First-principles data

r²SCAN predicts that a Zn atom (bonded to 4 O; 3.15 Å from the defect) at interstitial H (charge -1; as a hydroxyl; nearest metals Zn at 2.5 Å, Zn at 2.5 Å, Zn at 2.5 Å, Zn at 2.6 Å and Zn at 3.1 Å) in amorphous In-Zn oxide (In:Zn = 1:5) (remark: not checked against measurements; a learned potential made the glass; it may ionize in a larger cell; metals trap two of the electrons, and in HSE06 such forms are almost never as stable as charge +1; without the cell's charged background, about 0.2 eV higher per unit of positive charge; with the core hole its sign may differ) has an initial-state Zn 1s binding-energy shift (relative to its element's mean in the defect-free film) of -0.25 eV and an initial-state Zn 1s binding-energy shift (relative to the same atom without the defect) of 0.03 eV.
r²SCAN predicts that a Zn atom (bonded to 3 O; 3.77 Å from the defect) at an O vacancy (charge +2; the missing O was bonded to 4 Zn; nearest metals Zn at 2.1 Å, Zn at 2.4 Å, Zn at 2.6 Å, Zn at 3.0 Å and Ga at 3.2 Å) in amorphous Ga-Zn oxide (Ga:Zn = 1:5) (remark: not checked against measurements; a learned potential made the glass; includes a lasting rearrangement of the glass; without the cell's charged background, about 0.2 eV higher per unit of positive charge; with the core hole its sign may differ) has an initial-state Zn 1s binding-energy shift (relative to its element's mean in the defect-free film) of 0.82 eV and an initial-state Zn 1s binding-energy shift (relative to the same atom without the defect) of 0.01 eV.